First-principles data

With PBEsol + Boltzmann transport with a constant mean free path, we obtain for Mo2Ni6P3 (space group Pmmn) (r2SCAN structure, axes a < c < b) (remark: the same calculation in r2SCAN missed its lab check) an ordinary R_H at 295 K (H ∥ a, low-field limit, negative if electron-like) of 4.20 ×10⁻¹⁰ m³/C, a 295 K ordinary Hall coeff. (low field, B along b, − for electrons, + for holes) of 7.45 ×10⁻¹⁰ m³/C, a low-field ordinary Hall coefficient R_H at 295 K for B ∥ c of 2.97 ×10⁻¹⁰ m³/C and an orientation-averaged normal Hall coefficient at 295 K (low field, negative for n-type conduction) of 4.87 ×10⁻¹⁰ m³/C.
With r²SCAN + SOC + Boltzmann transport with a constant relaxation time, we obtain for InNiLa (space group P-62m, No. 189) (r2SCAN structure) (remark: the same calculation in r2SCAN missed its lab check on Hall coefficients for a constant mean free path; so anisotropic that a polycrystal's value can lie far from the mean) an ordinary R_H at 295 K (H ∥ a, low-field limit, negative if electron-like) of 3.61 ×10⁻¹⁰ m³/C, a low-field ordinary Hall coefficient R_H at 295 K for B ∥ c of 7.70 ×10⁻¹⁰ m³/C and an orientation-averaged normal Hall coefficient at 295 K (low field, negative for n-type conduction) of 4.97 ×10⁻¹⁰ m³/C.
With r²SCAN + Boltzmann transport with a constant relaxation time, we obtain for YPdGa (space group Pnma) (r2SCAN structure, axes b < a < c) (remark: this method missed its lab check on Hall coefficients for a constant mean free path) an ordinary R_H at 295 K (H ∥ a, low-field limit, negative if electron-like) of -1.24 ×10⁻¹⁰ m³/C, a 295 K ordinary Hall coeff. (low field, B along b, − for electrons, + for holes) of -3.34 ×10⁻¹⁰ m³/C, a low-field ordinary Hall coefficient R_H at 295 K for B ∥ c of -0.568 ×10⁻¹⁰ m³/C and an orientation-averaged normal Hall coefficient at 295 K (low field, negative for n-type conduction) of -1.72 ×10⁻¹⁰ m³/C.
With r²SCAN + Boltzmann transport with electron-phonon scattering, we obtain for stumpflite (PtSb) (remark: this method missed its lab check on Hall coefficients for a constant mean free path) an ordinary R_H at 295 K (H ∥ a, low-field limit, negative if electron-like) of -0.736 ×10⁻¹⁰ m³/C, a low-field ordinary Hall coefficient R_H at 295 K for B ∥ c of -1.73 ×10⁻¹⁰ m³/C, an orientation-averaged normal Hall coefficient at 295 K (low field, negative for n-type conduction) of -1.07 ×10⁻¹⁰ m³/C and a phonon-limited μ_H at 295 K (from directional averages) of 5.9 cm² V⁻¹ s⁻¹.
Calculations on AgBi6S9 (space group C2/m) (r2SCAN structure, axes b < a < c) with HSE06 + Boltzmann transport with a constant mean free path (remark: the same calculation in r2SCAN missed its lab check; without dispersion, so weakly bound layers or chains may lie too far apart; a component's sign depends on the scattering that is assumed; so anisotropic that a polycrystal's value can lie far from the mean; numerically unsure, as it hardly conducts in one direction) yield an orientation-averaged normal Hall coefficient at 295 K (low field, negative for n-type conduction) of -70.0 ×10⁻¹⁰ m³/C.
Calculations on InNi2Sc2 (space group P4/mbm, No. 127) (r2SCAN structure) with PBEsol + Boltzmann transport with a constant mean free path (remark: the same calculation in r2SCAN missed its lab check; so anisotropic that a polycrystal's value can lie far from the mean) yield an ordinary R_H at 295 K (H ∥ a, low-field limit, negative if electron-like) of 0.389 ×10⁻¹⁰ m³/C, a low-field ordinary Hall coefficient R_H at 295 K for B ∥ c of -6.26 ×10⁻¹⁰ m³/C and an orientation-averaged normal Hall coefficient at 295 K (low field, negative for n-type conduction) of -1.83 ×10⁻¹⁰ m³/C.
Calculations on SnCuLu (space group P63/mmc, No. 194) (r2SCAN structure) with LAK + Boltzmann transport with a constant mean free path (remark: the same calculation in r2SCAN missed its lab check; the mean Hall coefficient's sign depends on the scattering that is assumed) yield an ordinary R_H at 295 K (H ∥ a, low-field limit, negative if electron-like) of -0.833 ×10⁻¹⁰ m³/C, a low-field ordinary Hall coefficient R_H at 295 K for B ∥ c of -1.14 ×10⁻¹⁰ m³/C and an orientation-averaged normal Hall coefficient at 295 K (low field, negative for n-type conduction) of -0.936 ×10⁻¹⁰ m³/C.
Calculations on InNb2C MAX phase (space group P63/mmc, No. 194) (r2SCAN structure) with HSE06 + Boltzmann transport with a constant relaxation time (remark: the same calculation in r2SCAN missed its lab check on Hall coefficients for a constant mean free path) yield an ordinary R_H at 295 K (H ∥ a, low-field limit, negative if electron-like) of -4.05 ×10⁻¹⁰ m³/C, a low-field ordinary Hall coefficient R_H at 295 K for B ∥ c of -0.086 ×10⁻¹⁰ m³/C and an orientation-averaged normal Hall coefficient at 295 K (low field, negative for n-type conduction) of -2.73 ×10⁻¹⁰ m³/C.
With LAK + Boltzmann transport with a constant mean free path, we obtain for Au2Nb3 (space group I4/mmm, No. 139) (r2SCAN structure) (remark: the same calculation in r2SCAN missed its lab check) an ordinary R_H at 295 K (H ∥ a, low-field limit, negative if electron-like) of 1.45 ×10⁻¹⁰ m³/C, a low-field ordinary Hall coefficient R_H at 295 K for B ∥ c of 1.83 ×10⁻¹⁰ m³/C and an orientation-averaged normal Hall coefficient at 295 K (low field, negative for n-type conduction) of 1.58 ×10⁻¹⁰ m³/C.
With RPBE + Boltzmann transport with electron-phonon scattering, we obtain for WC-type ZrTe (remark: the same calculation in r2SCAN missed its lab check on Hall coefficients for a constant mean free path; may not be converged) an ordinary R_H at 295 K (H ∥ a, low-field limit, negative if electron-like) of 635 ×10⁻¹⁰ m³/C, a low-field ordinary Hall coefficient R_H at 295 K for B ∥ c of 134 ×10⁻¹⁰ m³/C, an orientation-averaged normal Hall coefficient at 295 K (low field, negative for n-type conduction) of 468 ×10⁻¹⁰ m³/C and a phonon-limited μ_H at 295 K (from directional averages) of 1000 cm² V⁻¹ s⁻¹.
Calculations on BaRu3Sn6 (space group Cmcm) (r2SCAN structure, axes c < a < b) with r²SCAN + SOC + Boltzmann transport with a constant mean free path (remark: the same calculation in r2SCAN missed its lab check; so anisotropic that a polycrystal's value can lie far from the mean) yield an ordinary R_H at 295 K (H ∥ a, low-field limit, negative if electron-like) of -5.98 ×10⁻¹⁰ m³/C, a 295 K ordinary Hall coeff. (low field, B along b, − for electrons, + for holes) of 6.26 ×10⁻¹⁰ m³/C, a low-field ordinary Hall coefficient R_H at 295 K for B ∥ c of 18.4 ×10⁻¹⁰ m³/C and an orientation-averaged normal Hall coefficient at 295 K (low field, negative for n-type conduction) of 6.24 ×10⁻¹⁰ m³/C.
Calculations on IrYGe2 (space group Immm, No. 71) (r2SCAN structure, axes a < b < c) with r²SCAN + Boltzmann transport with a constant mean free path (remark: this method missed its lab check; so anisotropic that a polycrystal's value can lie far from the mean) yield an ordinary R_H at 295 K (H ∥ a, low-field limit, negative if electron-like) of -23.5 ×10⁻¹⁰ m³/C, a 295 K ordinary Hall coeff. (low field, B along b, − for electrons, + for holes) of 4.87 ×10⁻¹⁰ m³/C, a low-field ordinary Hall coefficient R_H at 295 K for B ∥ c of 4.31 ×10⁻¹⁰ m³/C and an orientation-averaged normal Hall coefficient at 295 K (low field, negative for n-type conduction) of -4.78 ×10⁻¹⁰ m³/C.
Calculations on YB12 (space group Fm-3m, No. 225) (r2SCAN structure) with r²SCAN + Boltzmann transport with a constant relaxation time (remark: this method missed its lab check on Hall coefficients for a constant mean free path) yield a weak-field ordinary Hall coefficient at 295 K of -4.53 ×10⁻¹⁰ m³/C.
Calculations on CaGe2 (space group P63mc, No. 186) (r2SCAN structure) with LAK + Boltzmann transport with a constant relaxation time (remark: the same calculation in r2SCAN missed its lab check on Hall coefficients for a constant mean free path; the mean Hall coefficient's sign depends on the scattering that is assumed) yield an ordinary R_H at 295 K (H ∥ a, low-field limit, negative if electron-like) of 108 ×10⁻¹⁰ m³/C, a low-field ordinary Hall coefficient R_H at 295 K for B ∥ c of 57.1 ×10⁻¹⁰ m³/C and an orientation-averaged normal Hall coefficient at 295 K (low field, negative for n-type conduction) of 91.1 ×10⁻¹⁰ m³/C.
Calculations on Ti2Cd (space group I4/mmm) (r2SCAN structure) with r²SCAN + SOC + Boltzmann transport with a constant relaxation time (remark: the same calculation in r2SCAN missed its lab check on Hall coefficients for a constant mean free path; a component's sign depends on the scattering that is assumed) yield an ordinary R_H at 295 K (H ∥ a, low-field limit, negative if electron-like) of 8.76 ×10⁻¹⁰ m³/C, a low-field ordinary Hall coefficient R_H at 295 K for B ∥ c of 1.79 ×10⁻¹⁰ m³/C and an orientation-averaged normal Hall coefficient at 295 K (low field, negative for n-type conduction) of 6.44 ×10⁻¹⁰ m³/C.
Calculations on TiFe (space group Pm-3m) with RPBE + Boltzmann transport with electron-phonon scattering (remark: the same calculation in r2SCAN missed its lab check on Hall coefficients for a constant mean free path) yield a weak-field ordinary Hall coefficient at 295 K of 13.9 ×10⁻¹⁰ m³/C and a 295 K carrier Hall mobility (phonon scattering only) of 170 cm² V⁻¹ s⁻¹.